Task: estimate the DFT (r2SCAN) result for substitutional In on the Ti site in amorphous TiB₂ (sample mean, one value per site) (remark: not checked against measurements; a learned potential made the glass; some hops differ from the host atom's; sites were chosen for an easy hop of the host's atom).
Answer: binding energy to a neighbouring Ti vacancy (positive if they attract) 0.42 eV and activation energy of the vacancy hop relative to Ti's own (barrier difference less binding) -1.38 eV